Computed values

| Compound | Space group | System | Theory | Remark | Result |
|---|---|---|---|---|---|
| gas-phase reaction CH2CHCHCH2 → CH2CCCH2 + H2 | - | - | ωB97M(2)//PBE0-D3(BJ) | not checked against measurements | reaction enthalpy at 298 K 218.2 kJ/mol |
| AlN(0001) surface with 3/4 of the topmost Al atoms terminated by NH2 and the remaining 1/4 by NH3 | - | C atom (bonded to 3 H and Ga; one of 3 alike) of intact adsorbed GaMe3, surface coverage 1.00 nm⁻² | r2SCAN+rVV10 | the slab has an unscreened polarization field | shortest bond length C-H 1.09 Å; longest bond length C-H 1.10 Å; bond length C-Ga 1.99 Å; height above the adsorbate-free surface's top heavy atom 2.9 Å |
| layered hexagonal (held flat) ZnO with Mg on 50% of the cation sites, with the dopants filling whole columns along c | - | stress-free, Zn24Mg24O48 cell | HSE06 on r2SCAN+rVV10 geometries | this method missed its lab check | calculated band gap (counting any defect levels) 3.33 eV |
| gas-phase dissociative ionization e⁻ + GaMe(AsH3) → GaMe + AsH3⁺ + 2 e⁻ | - | - | r2SCAN-D4//ωB97X-D3(BJ) | not checked against measurements | thermochemical threshold energy at 0 K 9.83 eV |
| β-silicon nitride | - | zinc atom occupying a silicon lattice site, charge 0, spin 1, about Cs symmetry, nucleus: Zn with 4 N at 1.89 to 1.99 Å, part of the defect, 1.95 Å from the atom with the most spin | DD-PBE0 on HSE06 geometries | - | net spin on the atom (in its Voronoi cell) 0.024 electrons |
| clean TiN(100) slab | - | etch step *NH + HBr(g) → Br (on 1 Ti) + *NH-H (HBr splitting its H-Br bond; once the site has reacted with 1 HBr), in-plane supercell area: 1.16 nm2 | r2SCAN+rVV10 | not checked against measurements | activation barrier (from the adsorbed state) 0.57 eV; transition-state energy (relative to the separated reactants) -0.18 eV; reverse barrier 0.49 eV |
| ruthenium | No. 194 | suspended (11-20)-oriented film, 0.27 nm in thickness,, d = 2 ML, current parallel to [0001], T = 300 K | PBEsol on rescaled r2SCAN geometries | not checked against measurements; functionals differ widely on its moments | ballistic conductance per width (Fermi level shifted by -0.2 eV) 3.73 G₀/nm; ballistic conductance per width (Fermi level shifted by -0.1 eV) 3.89 G₀/nm; ballistic conductance per width (Fermi level shifted by +0.1 eV) 3.44 G₀/nm; ballistic conductance per width (Fermi level shifted by +0.2 eV) 3.10 G₀/nm |
| gaseous RhF(NH2)⁺ | - | triplet, cation of: amidofluororhodium | PBE0-D3(BJ)//ωB97X-D3(BJ) | a ground state's spin is unsure | electronic energy of the quintet relative to the triplet 0.24 eV |